Calculated properties

crystal; space group; method; lightness (L*); CIE 1976 a* coordinate; CIELAB b* (+ yellow, − blue); colour coordinate C* (CIELAB)
Ti3W; P21/m; r2SCAN; 77; 1; 2; 2
ThIrIn5; P4/mmm; r2SCAN; 79; 1; 1; 1
ThCu4Si3; P4/mmm; r2SCAN; 76; 0.00; -4; 5
La3Au2Ga9; Immm; r2SCAN; 82; 0.00; 1; 1
Mg4Pt2Zn; R-3m; r2SCAN; 86; 2; 9; 9
Sc6C2OS3; C2/m; r2SCAN; 59; -11; -5; 12
HfAuGa; P-6m2; r2SCAN; 78; 0.00; 0.00; 0.00
NiRhPt2; P4/mmm; r2SCAN; 88; 0.00; 4; 4
Y6Ni2Te; Immm; r2SCAN; 74; 1; 0.00; 1
Sr3ScTa2O9; P-3m1; r2SCAN; 26; 4; -12; 13
RhTi2Se4; C2/m; r2SCAN; 69; 6; 1; 6
HfVMo; Imma; r2SCAN; 84; -2; 2; 2
MgRhSi2; Cmcm; r2SCAN; 75; -2; -1; 3
MgIr3Si7; R-3c; r2SCAN; 71; 0.00; -1; 1
RuRh6Ga; P4/mmm; r2SCAN; 90; 0.00; 4; 4
Sc5Mg2Rh2Cu; P4/mbm; r2SCAN; 77; 4; 4; 6
MnFe4B2P; I4/mcm; r2SCAN; 78; 0.00; 5; 5
YAg4Au; F-43m; r2SCAN; 80; -3; 5; 6
Y2RuAg; P4/mmm; r2SCAN; 76; 1; 5; 5
Pd4PtAu3; I4/mmm; r2SCAN; 83; 0.00; 5; 5
BiIn2MoO8; Cmmm; r2SCAN; 50; 1; -8; 8
Sr5Zn4Al; P4/mmm; r2SCAN; 83; -2; 0.00; 2
PdAu6Zn8; R-3; r2SCAN; 89; 1; 7; 7
ordered LaGe0.5Si1.5; Fmmm; r2SCAN; 83; -1; 7; 7